Simulation summary

| formula | symmetry | case | method | remark | result |
|---|---|---|---|---|---|
| rhombohedral Sr₂IrZn | R3m | La-for-Sr substitution (La_Sr) (site 1 of 2), site fraction 1/14 | r2SCAN+SOC | doubtful: it includes the strain energy of another functional's geometry | substitution energy -0.5 eV |
| tetragonal La₅AgZn₄(110) surface | P4/mmm | 10.5 Å thick film | DFT-LDA | doubtful: the cells may differ in a second way, such as a distortion that only some of them made, so their differences needn't come from the stated change | work function 3.2 eV |
| orthorhombic Fe₃Pd₁₃ | Amm2 | Pt-for-Pd substitution (Pt_Pd) (site 3 of 7), site fraction 1/26 | HSEsol | - | density of states within about 0.4 eV of the Fermi level 0.432 states/eV per atom; spin polarisation near the Fermi level -49.27 %; net spin moment of the cell 28.94 μB; largest spin moment on one atom 3.818 μB |
| Hf3Zr2C2N3 | I4mm | (110) surface, 4.6 Å film | SOGGA | - | density of states within about 0.2 eV of the Fermi level 0.417 states/eV per atom |